First-principles data

tetragonal Bi2MoO6 (P42/mnm), substitutional Ti on the Bi site, on 1 of 8 sublattice sites by DFT-r2SCAN → unit-cell parameter a 4.974 angstrom, lattice parameter c 10.20 angstrom, average bond length at the dopant site (6 nearest neighbors) 2.033 angstrom, atomic volume change ΔΩ/Ω_0 -3.094 %
tetragonal Au6In (P4/mmm) by DFT-r2SCAN → unit-cell parameter a 4.074 angstrom, lattice parameter c 8.165 angstrom
tetragonal KLaNb2O6 (I-42m) by DFT-r2SCAN → unit-cell parameter a 5.675 angstrom, lattice parameter c 8.076 angstrom, calculated density 5.872 g cm⁻³, average nearest-neighbor distance 2.154 angstrom, shortest interatomic distance 2.019 angstrom
trigonal Mg2Ge (P31m), substitutional Li on the Mg site (4-fold site), on 1 of 18 sublattice sites by DFT-r2SCAN → unit-cell parameter a 7.077 angstrom, lattice parameter c 4.081 angstrom, average bond length at the dopant site (4 nearest neighbors) 2.692 angstrom, atomic volume change ΔΩ/Ω_0 -1.013 %
rhombohedral Ge2Si5C5Sn2 (R3m), substitutional Pb on the Ge site (site 2 of 2), on 1 of 6 sublattice sites by DFT-r2SCAN → unit-cell parameter a 3.426 angstrom, lattice parameter c 61.38 angstrom, average bond length at the dopant site (4 nearest neighbors) 2.503 angstrom, atomic volume change ΔΩ/Ω_0 1.301 %
orthorhombic ScGaAlN3 (Cmc21), substitutional Mg on the Sc site, on 1 of 4 sublattice sites by DFT-r2SCAN → unit-cell parameter a 3.236 angstrom, length of lattice vector b 17.37 angstrom, lattice parameter c 5.028 angstrom, average bond length at the dopant site (4 nearest neighbors) 2.097 angstrom, atomic volume change ΔΩ/Ω_0 -0.892 %
trigonal CdHgTe2 (P3m1), substitutional Bi on the Te site (site 4 of 6), on 1 of 24 sublattice sites by DFT-r2SCAN → unit-cell parameter a 4.631 angstrom, lattice parameter c 22.93 angstrom, average bond length at the dopant site (4 nearest neighbors) 2.831 angstrom, atomic volume change ΔΩ/Ω_0 0.222 %
cation-ordered wurtzite Zn3WN4, substitutional Cd on the Zn site (site 2 of 2), on 1 of 12 sublattice sites by DFT-HSE06 → unit-cell parameter a 6.565 angstrom, length of lattice vector b 5.700 angstrom, lattice parameter c 5.353 angstrom, average bond length at the dopant site (4 nearest neighbors) 2.210 angstrom, atomic volume change ΔΩ/Ω_0 1.843 %